- Al3Ti in I4/mmm, free-standing 3.21 nm thick (001) film, D022 structure, 15 atomic layers, both faces Al-terminated: PBEsol on rescaled r2SCAN geometries (remark: not checked against measurements) energy ΔE above the bulk crystal at T = 0 K with Al metal as the reservoir for atoms in excess of stoichiometry 0.083 eV atom⁻¹, surface energy per nominal area at 0 K (excess atoms referenced to Al metal) 1.36 J/m²
- niobium monoarsenide (NbAs) in I4_1md, #109, freestanding (112) thin film (t = 1.81 nm), 16 atomic layers thick, inequivalent surfaces, Nb termination on top: r²SCAN (remark: not checked against measurements; magnetic here, unlike the bulk, perhaps spuriously; the density wasn't fully converged) formation energy per atom relative to the parent bulk crystal at 0 K 0.225 eV atom⁻¹, excess energy normalized by the nominal surface area at 0 K 1.84 J/m²
- iridium monosilicide (IrSi) in Pnma, #62, free-standing wire, 0.81 nm across and running along [100],, 20-atom Ir10Si10 repeat unit: PBEsol on rescaled r2SCAN geometries (remark: not checked against measurements; partly reconstructed from the ideal cut) formation energy per atom relative to the parent bulk crystal at 0 K 0.979 eV atom⁻¹, excess energy normalized by the nominal surface area at 0 K 2.25 J/m²
- ditantalum silicide (Ta2Si) in I4/mcm, #140, free-standing wire, 0.98 nm across and running along [001],, 24-atom Ta16Si8 repeat unit: r²SCAN (remark: not checked against measurements; partly reconstructed from the ideal cut; magnetic here, unlike the bulk, perhaps spuriously) formation energy per atom relative to the parent bulk crystal at 0 K 1.238 eV atom⁻¹, excess energy normalized by the nominal surface area at 0 K 3.04 J/m²
- titanium (Ti) in P6_3/mmc, #194, free-standing wire, 1.03 nm across and running along [2-1-10],, 14 atoms per unit cell: PBEsol on rescaled r2SCAN geometries (remark: not checked against measurements) formation energy per atom relative to the parent bulk crystal at 0 K 0.926 eV atom⁻¹, excess energy normalized by the nominal surface area at 0 K 2.25 J/m²
- tantalum disilicide (TaSi2) in P6_222, #180, freestanding (0001) thin film (t = 1.09 nm), number of atomic layers N = 5: RPBE on rescaled r2SCAN geometries (remark: not checked against measurements) formation energy per atom relative to the parent bulk crystal at 0 K 0.370 eV atom⁻¹, excess energy normalized by the nominal surface area at 0 K 2.20 J/m²
- Al3Hf in I4/mmm, #139, free-standing wire, 0.48 nm across and running along [110],, D0_22, 6-atom repeat unit (Al4Hf2): r²SCAN (remark: not checked against measurements; partly reconstructed from the ideal cut; magnetic here, unlike the bulk, perhaps spuriously) energy ΔE above the bulk crystal at T = 0 K with Hf metal as the reservoir for atoms in excess of stoichiometry 1.713 eV atom⁻¹, surface energy per nominal area at 0 K (excess atoms referenced to Hf metal) 1.96 J/m²
- OsAl in Pm-3m, #221, freestanding (100) thin film (t = 1.95 nm), 13 atomic planes thick, aluminum outermost on each side: RPBE on rescaled r2SCAN geometries (remark: not checked against measurements) energy ΔE above the bulk crystal at T = 0 K with Al metal as the reservoir for atoms in excess of stoichiometry 0.073 eV atom⁻¹, surface energy per nominal area at 0 K (excess atoms referenced to Al metal) 0.83 J/m²
- Al3Ir in P6_3/mmc, #194, free-standing wire, 0.98 nm across and running along [0001],, 38-atom Al28Ir10 repeat unit: PBEsol on rescaled r2SCAN geometries (remark: not checked against measurements; partly reconstructed from the ideal cut; run without spin, though it may be magnetic) energy ΔE above the bulk crystal at T = 0 K with Ir metal as the reservoir for atoms in excess of stoichiometry 0.638 eV atom⁻¹, surface energy per nominal area at 0 K (excess atoms referenced to Ir metal) 1.63 J/m²
- gold dialuminide (AuAl2) in Fm-3m, #225, free-standing wire, 1.07 nm across and running along [110],, 21-atom Al14Au7 repeat unit: PBEsol on rescaled r2SCAN geometries (remark: not checked against measurements; partly reconstructed from the ideal cut) formation energy per atom relative to the parent bulk crystal at 0 K 0.615 eV atom⁻¹, excess energy normalized by the nominal surface area at 0 K 1.46 J/m²
- triniobium aluminide (Nb3Al) in Pm-3n, #223, freestanding (100) thin film (t = 0.72 nm), 5-layer slab, Al/Nb-terminated on both sides: PBEsol on rescaled r2SCAN geometries (remark: not checked against measurements) energy ΔE above the bulk crystal at T = 0 K with Al metal as the reservoir for atoms in excess of stoichiometry 0.630 eV atom⁻¹, surface energy per nominal area at 0 K (excess atoms referenced to Al metal) 2.08 J/m²
- vanadium disilicide (VSi2) in P6_222, #180, freestanding (0001) thin film (t = 1.48 nm), number of atomic layers N = 7: RPBE on rescaled r2SCAN geometries (remark: not checked against measurements) formation energy per atom relative to the parent bulk crystal at 0 K 0.209 eV atom⁻¹, excess energy normalized by the nominal surface area at 0 K 1.93 J/m²
- TiAl in P4/mmm, free-standing 1.39 nm thick (111) film, indices of the four-atom cell, 6 atomic layers: r²SCAN (remark: not checked against measurements; magnetic here, unlike the bulk, perhaps spuriously) formation energy per atom relative to the parent bulk crystal at 0 K 0.244 eV atom⁻¹, excess energy normalized by the nominal surface area at 0 K 1.69 J/m²
- diplatinum silicide (Pt2Si) in I4/mmm, #139, free-standing wire, 0.92 nm across and running along [110],, 24-atom Pt16Si8 repeat unit: PBEsol on rescaled r2SCAN geometries (remark: not checked against measurements) formation energy per atom relative to the parent bulk crystal at 0 K 0.789 eV atom⁻¹, excess energy normalized by the nominal surface area at 0 K 1.89 J/m²
- Ni2Al3 in P-3m1, #164, freestanding (10-10) thin film (t = 0.76 nm), 7 atomic planes thick, aluminum outermost on each side: PBEsol on rescaled r2SCAN geometries (remark: not checked against measurements) energy ΔE above the bulk crystal at T = 0 K with Al metal as the reservoir for atoms in excess of stoichiometry 0.360 eV atom⁻¹, surface energy per nominal area at 0 K (excess atoms referenced to Al metal) 1.63 J/m²
- hafnium disilicide (HfSi2) in Cmcm, #63, freestanding (110) thin film (t = 0.83 nm), 14-layer slab, Si-terminated on both sides, outermost Si–Si interlayer spacing 0.38 Å before relaxation: PBEsol on rescaled r2SCAN geometries (remark: not checked against measurements) excess energy with respect to bulk at 0 K with diamond-cubic silicon as the reference for surplus atoms 0.430 eV atom⁻¹, nominal-area surface energy γ (0 K, excess atoms at the chemical potential of bulk Si in the diamond structure) 1.78 J/m²
- W2N in I41/amd, free-standing 1.18 nm thick (001) film, 18 atomic layers, both faces W-terminated and cut 0.14 Å above the next N layer: r²SCAN (remark: not checked against measurements) formation energy per atom relative to the parent bulk crystal at 0 K 0.287 eV atom⁻¹, excess energy normalized by the nominal surface area at 0 K 2.24 J/m²
- Os2Al3 in I4/mmm, #139, freestanding (101) thin film (t = 0.67 nm), 11-layer slab, Al-terminated on both sides, outermost Al–Al interlayer spacing 0.59 Å before relaxation: r²SCAN (remark: not checked against measurements) energy ΔE above the bulk crystal at T = 0 K with Al metal as the reservoir for atoms in excess of stoichiometry 0.470 eV atom⁻¹, surface energy per nominal area at 0 K (excess atoms referenced to Al metal) 1.84 J/m²
- OsSi in Pm-3m, free-standing 0.44 nm thick (100) film, 3 atomic layers, both faces Si-terminated: r²SCAN (remark: not checked against measurements) excess energy with respect to bulk at 0 K with diamond-cubic silicon as the reference for surplus atoms 0.712 eV atom⁻¹, nominal-area surface energy γ (0 K, excess atoms at the chemical potential of bulk Si in the diamond structure) 1.98 J/m²
- trimolybdenum silicide (Mo3Si) in Pm-3n, #223, free-standing wire, 0.96 nm across and running along [100],, 24-atom Mo18Si6 repeat unit: PBEsol on rescaled r2SCAN geometries (remark: not checked against measurements) formation energy per atom relative to the parent bulk crystal at 0 K 1.219 eV atom⁻¹, excess energy normalized by the nominal surface area at 0 K 3.23 J/m²